| compound | system | functional | remark | result |
|---|---|---|---|---|
| oxygen interstitial (O_i) in the vicinity of the Al2O3–4H-SiC(0001) interface | depth 5.2 Å in the amorphous Al2O3 from interface 2 with the C-face (000-1) 4H-SiC, bonds to 2 Al when charged 0, to 3 Al when charged -2 | HSE06 | one site in one model; one charge is only metastable; its depth differs with its charge; this method missed its lab check; includes rebonding | ε_vert(-1 → -2) − E_VBM of 4H-SiC 2.35 eV; relaxation energy after the vertical transition from charge -1 to -2 2.78 eV; ΔQ (-1/-2) 16.5 amu^½ Å |
| O-on-C substitutional center near the interface of SiO2 with the polar basal planes of 4H-SiC | interface 2: SiO2 on the (000-1) C-polar face of 4H-SiC, site 3.6 Å into the 4H-SiC, 4 Si neighbours | HSE06 | one site in one model; a metastable level; this method missed its lab check; includes rebonding | ε_vert(+1 → 0) − E_VBM of 4H-SiC 2.84 eV; relaxation energy after the vertical transition from charge +1 to 0 1.48 eV; ε_vert(0 → +1) − E_VBM of 4H-SiC 0.72 eV; relaxation energy after the vertical transition from charge 0 to +1 0.63 eV; ΔQ (+1/0) 6.9 amu^½ Å |